Simulation summary

isolated system of one neutral fluorine atom and one neutral rubidium atom, lowest state found, referenced to the free atoms
functional: scalar-relativistic PBE0
remark: not checked against measurements
interaction energy at a separation of 1.6 Å: -0.166 eV
interaction energy at a separation of 1.8 Å: -3.245 eV

an isolated pair of neutral Sr and Sb atoms, lowest electronic state found, relative to the separate atoms
functional: scalar-relativistic LDA
remark: not checked against measurements
interaction energy at a separation of 0.7 Å: 972.6 eV
interaction energy at a separation of 0.8 Å: 586.5 eV
interaction energy at a separation of 0.9 Å: 365.4 eV
interaction energy at a separation of 1 Å: 237.5 eV
interaction energy at a separation of 1.1 Å: 159.5 eV
interaction energy at a separation of 1.2 Å: 109.1 eV

isolated system of one neutral nickel atom and one neutral krypton atom, lowest state found, referenced to the free atoms
functional: scalar-relativistic MP2
remark: not checked against measurements; far from CCSD(T), as second order isn't enough
interaction energy at a separation of 1.4 Å: 13.81 eV
interaction energy at a separation of 1.5 Å: 7.549 eV
interaction energy at a separation of 1.6 Å: 3.636 eV
interaction energy at a separation of 1.8 Å: 0.442 eV

isolated system of one neutral zinc atom and one neutral iodine atom, lowest state found, referenced to the free atoms
functional: scalar-relativistic ωB97M-V
remark: not checked against measurements
interaction energy at a separation of 0.7 Å: 753.9 eV
interaction energy at a separation of 0.8 Å: 458.4 eV
interaction energy at a separation of 0.9 Å: 278.8 eV
interaction energy at a separation of 1 Å: 171.6 eV
interaction energy at a separation of 1.1 Å: 107.9 eV
interaction energy at a separation of 1.2 Å: 69.25 eV

isolated system of one neutral antimony atom and one neutral bismuth atom, lowest state found, referenced to the free atoms
functional: scalar-relativistic PBE0
remark: not checked against measurements; lacks spin-orbit coupling, which matters here
interaction energy at a separation of 1.2 Å: 155.3 eV
interaction energy at a separation of 1.3 Å: 101.6 eV
interaction energy at a separation of 1.4 Å: 66.98 eV
interaction energy at a separation of 1.5 Å: 44.19 eV
interaction energy at a separation of 1.6 Å: 28.87 eV
interaction energy at a separation of 1.8 Å: 11.21 eV

isolated system of one neutral rubidium atom and one neutral zirconium atom, lowest state found, referenced to the free atoms
functional: scalar-relativistic ωB97M-V
remark: not checked against measurements
interaction energy at a separation of 0.7 Å: 733.9 eV
interaction energy at a separation of 0.8 Å: 465.4 eV
interaction energy at a separation of 0.9 Å: 305.1 eV
interaction energy at a separation of 1 Å: 203.3 eV
interaction energy at a separation of 1.1 Å: 137.6 eV
interaction energy at a separation of 1.2 Å: 93.58 eV

isolated system of one neutral neon atom and one neutral selenium atom, lowest state found, referenced to the free atoms
functional: scalar-relativistic PBE0
remark: not checked against measurements
interaction energy at a separation of 0.45 Å: 937.7 eV
interaction energy at a separation of 0.5 Å: 695.4 eV
interaction energy at a separation of 0.6 Å: 407.7 eV
interaction energy at a separation of 0.7 Å: 243.6 eV
interaction energy at a separation of 0.8 Å: 143.8 eV
interaction energy at a separation of 0.9 Å: 85.38 eV

isolated system of one neutral potassium atom and one neutral arsenic atom, lowest state found, referenced to the free atoms
functional: scalar-relativistic MP2
remark: not checked against measurements
interaction energy at a separation of 0.4 Å: 2247.5 eV
interaction energy at a separation of 0.45 Å: 1648.1 eV
interaction energy at a separation of 0.5 Å: 1188.6 eV
interaction energy at a separation of 0.6 Å: 652.1 eV
interaction energy at a separation of 0.7 Å: 393.2 eV
interaction energy at a separation of 0.8 Å: 254.6 eV

isolated system of one neutral calcium atom and one neutral iron atom, lowest state found, referenced to the free atoms
functional: scalar-relativistic MP2
remark: not checked against measurements
interaction energy at a separation of 1.6 Å: 2.844 eV
interaction energy at a separation of 2 Å: 0.567 eV
interaction energy at a separation of 2.2 Å: 0.043 eV

In–In pair (neutral atoms, isolated), lowest state found, referenced to the free atoms
functional: scalar-relativistic LDA
remark: not checked against measurements
interaction energy at a separation of 0.8 Å: 665.1 eV
interaction energy at a separation of 0.9 Å: 418.8 eV
interaction energy at a separation of 1 Å: 271.6 eV
interaction energy at a separation of 1.1 Å: 177.7 eV
interaction energy at a separation of 1.2 Å: 114.4 eV
interaction energy at a separation of 1.3 Å: 73.15 eV

isolated system of one neutral cobalt atom and one neutral tungsten atom, lowest state found, referenced to the free atoms
functional: scalar-relativistic r2SCAN
remark: not checked against measurements
interaction energy at a separation of 0.7 Å: 698.9 eV
interaction energy at a separation of 0.8 Å: 386.5 eV
interaction energy at a separation of 0.9 Å: 220.6 eV

isolated system of one neutral iron atom and one neutral mercury atom, lowest state found, referenced to the free atoms
functional: scalar-relativistic LDA
remark: not checked against measurements
interaction energy at a separation of 1.4 Å: 30.23 eV
interaction energy at a separation of 1.5 Å: 19.78 eV
interaction energy at a separation of 1.6 Å: 12.69 eV
interaction energy at a separation of 1.8 Å: 4.813 eV
interaction energy at a separation of 2 Å: 1.309 eV
interaction energy at a separation of 2.2 Å: -0.071 eV

isolated system of one neutral bromine atom and one neutral tin atom, lowest state found, referenced to the free atoms
functional: scalar-relativistic PBE0
remark: not checked against measurements
interaction energy at a separation of 1.3 Å: 57.51 eV
interaction energy at a separation of 1.4 Å: 37.96 eV
interaction energy at a separation of 1.5 Å: 24.53 eV
interaction energy at a separation of 1.6 Å: 15.23 eV
interaction energy at a separation of 1.8 Å: 4.389 eV
interaction energy at a separation of 2 Å: -0.613 eV

isolated system of one neutral magnesium atom and one neutral zinc atom, lowest state found, referenced to the free atoms
functional: scalar-relativistic ωB97M-V
remark: not checked against measurements
interaction energy at a separation of 1.1 Å: 39.07 eV
interaction energy at a separation of 1.2 Å: 26.75 eV
interaction energy at a separation of 1.3 Å: 19.00 eV
interaction energy at a separation of 1.4 Å: 13.90 eV
interaction energy at a separation of 1.5 Å: 10.39 eV
interaction energy at a separation of 1.6 Å: 7.833 eV

isolated system of one neutral indium atom and one neutral barium atom, lowest state found, referenced to the free atoms
functional: scalar-relativistic ωB97M-V
remark: not checked against measurements
interaction energy at a separation of 2.4 Å: 2.025 eV
interaction energy at a separation of 2.6 Å: 0.726 eV
interaction energy at a separation of 2.8 Å: 0.075 eV

isolated system of one neutral iron atom and one neutral gold atom, lowest state found, referenced to the free atoms
functional: scalar-relativistic r2SCAN
remark: not checked against measurements
interaction energy at a separation of 0.8 Å: 428.9 eV
interaction energy at a separation of 0.9 Å: 255.5 eV
interaction energy at a separation of 1 Å: 156.8 eV
interaction energy at a separation of 1.1 Å: 98.46 eV
interaction energy at a separation of 1.2 Å: 62.80 eV
interaction energy at a separation of 1.3 Å: 39.87 eV

isolated system of one neutral silver atom and one neutral iodine atom, lowest state found, referenced to the free atoms
functional: scalar-relativistic MP2
remark: not checked against measurements
interaction energy at a separation of 1 Å: 282.5 eV
interaction energy at a separation of 1.1 Å: 178.1 eV
interaction energy at a separation of 1.2 Å: 112.3 eV
interaction energy at a separation of 1.3 Å: 71.04 eV
interaction energy at a separation of 1.4 Å: 44.90 eV
interaction energy at a separation of 1.5 Å: 28.10 eV

isolated system of one neutral magnesium atom and one neutral iodine atom, lowest state found, referenced to the free atoms
functional: scalar-relativistic CCSD(T)
remark: not checked against measurements
interaction energy at a separation of 0.5 Å: 1217.2 eV
interaction energy at a separation of 0.6 Å: 719.2 eV
interaction energy at a separation of 0.7 Å: 448.2 eV
interaction energy at a separation of 0.8 Å: 277.1 eV
interaction energy at a separation of 0.9 Å: 173.5 eV
interaction energy at a separation of 1 Å: 112.1 eV

isolated system of one neutral beryllium atom and one neutral silicon atom, lowest state found, referenced to the free atoms
functional: scalar-relativistic ωB97M-V
remark: not checked against measurements
interaction energy at a separation of 2 Å: -1.244 eV

an isolated pair of neutral He and Ru atoms, lowest electronic state found, relative to the separate atoms
functional: scalar-relativistic PBE0
remark: not checked against measurements
interaction energy at a separation of 0.07 Å: 10362.6 eV
interaction energy at a separation of 0.1 Å: 6034.4 eV
interaction energy at a separation of 0.125 Å: 4167.6 eV
interaction energy at a separation of 0.15 Å: 3018.4 eV
interaction energy at a separation of 0.2 Å: 1766.1 eV
interaction energy at a separation of 0.25 Å: 1147.7 eV

isolated system of one neutral arsenic atom and one neutral hafnium atom, lowest state found, referenced to the free atoms
functional: scalar-relativistic CCSD(T)
remark: not checked against measurements; lacks spin-orbit coupling, which matters here
interaction energy at a separation of 1.8 Å: 2.267 eV
interaction energy at a separation of 2 Å: -1.818 eV

isolated system of one neutral scandium atom and one neutral strontium atom, lowest state found, referenced to the free atoms
functional: scalar-relativistic Hartree-Fock
remark: not checked against measurements
interaction energy at a separation of 0.25 Å: 8550.7 eV
interaction energy at a separation of 0.3 Å: 5625.5 eV
interaction energy at a separation of 0.35 Å: 3927.4 eV
interaction energy at a separation of 0.4 Å: 2710.7 eV
interaction energy at a separation of 0.45 Å: 1920.0 eV
interaction energy at a separation of 0.5 Å: 1407.3 eV

isolated system of one neutral chlorine atom and one neutral tungsten atom, lowest state found, referenced to the free atoms
functional: scalar-relativistic PBE0
remark: not checked against measurements; lacks spin-orbit coupling, which matters here
interaction energy at a separation of 1.6 Å: 5.767 eV
interaction energy at a separation of 1.8 Å: -0.572 eV
interaction energy at a separation of 2 Å: -3.297 eV

isolated system of one neutral magnesium atom and one neutral vanadium atom, lowest state found, referenced to the free atoms
functional: scalar-relativistic ωB97M-V
remark: not checked against measurements
interaction energy at a separation of 0.45 Å: 822.1 eV
interaction energy at a separation of 0.5 Å: 600.6 eV
interaction energy at a separation of 0.6 Å: 346.7 eV
interaction energy at a separation of 0.7 Å: 219.8 eV
interaction energy at a separation of 0.8 Å: 148.2 eV
interaction energy at a separation of 0.9 Å: 100.1 eV

an isolated pair of neutral Mg and Rb atoms, lowest electronic state found, relative to the separate atoms
functional: scalar-relativistic CCSD(T)
remark: not checked against measurements
interaction energy at a separation of 1.3 Å: 34.87 eV
interaction energy at a separation of 1.4 Å: 25.12 eV
interaction energy at a separation of 1.5 Å: 18.29 eV
interaction energy at a separation of 1.6 Å: 13.52 eV
interaction energy at a separation of 1.8 Å: 7.867 eV
interaction energy at a separation of 2 Å: 4.965 eV

an isolated pair of neutral Kr and Ba atoms, lowest electronic state found, relative to the separate atoms
functional: scalar-relativistic CCSD(T)
remark: not checked against measurements
interaction energy at a separation of 4 Å: 0.067 eV

isolated system of one neutral iodine atom and one neutral thallium atom, lowest state found, referenced to the free atoms
functional: scalar-relativistic MP2
remark: not checked against measurements; lacks spin-orbit coupling, which matters here
interaction energy at a separation of 2 Å: 3.545 eV
interaction energy at a separation of 2.2 Å: -0.573 eV
interaction energy at a separation of 2.4 Å: -2.519 eV

isolated system of one neutral nickel atom and one neutral lutetium atom, lowest state found, referenced to the free atoms
functional: scalar-relativistic PBE0
remark: not checked against measurements
interaction energy at a separation of 0.3 Å: 10816.7 eV
interaction energy at a separation of 0.35 Å: 7140.8 eV
interaction energy at a separation of 0.4 Å: 4800.0 eV
interaction energy at a separation of 0.45 Å: 3325.3 eV
interaction energy at a separation of 0.5 Å: 2370.5 eV
interaction energy at a separation of 0.6 Å: 1267.4 eV

isolated system of one neutral boron atom and one neutral osmium atom, lowest state found, referenced to the free atoms
functional: scalar-relativistic CCSD(T)
remark: not checked against measurements; lacks spin-orbit coupling, which matters here
interaction energy at a separation of 1.3 Å: 3.955 eV
interaction energy at a separation of 1.4 Å: 0.088 eV
interaction energy at a separation of 1.5 Å: -2.316 eV

isolated system of one neutral yttrium atom and one neutral xenon atom, lowest state found, referenced to the free atoms
functional: scalar-relativistic CCSD(T)
remark: not checked against measurements
interaction energy at a separation of 2.8 Å: 0.707 eV
interaction energy at a separation of 3 Å: 0.391 eV
interaction energy at a separation of 3.25 Å: 0.203 eV
interaction energy at a separation of 3.5 Å: 0.110 eV
interaction energy at a separation of 3.75 Å: 0.054 eV

isolated system of one neutral sulfur atom and one neutral tellurium atom, lowest state found, referenced to the free atoms
functional: scalar-relativistic Hartree-Fock
remark: not checked against measurements
interaction energy at a separation of 0.7 Å: 548.6 eV
interaction energy at a separation of 0.8 Å: 338.9 eV
interaction energy at a separation of 0.9 Å: 219.1 eV
interaction energy at a separation of 1 Å: 147.0 eV
interaction energy at a separation of 1.1 Å: 100.4 eV
interaction energy at a separation of 1.2 Å: 68.53 eV

isolated system of one neutral oxygen atom and one neutral lanthanum atom, lowest state found, referenced to the free atoms
functional: scalar-relativistic PBE0
remark: not checked against measurements
interaction energy at a separation of 0.2 Å: 8121.2 eV
interaction energy at a separation of 0.25 Å: 4988.0 eV
interaction energy at a separation of 0.3 Å: 3292.1 eV
interaction energy at a separation of 0.4 Å: 1627.4 eV
interaction energy at a separation of 0.45 Å: 1173.0 eV
interaction energy at a separation of 0.5 Å: 859.9 eV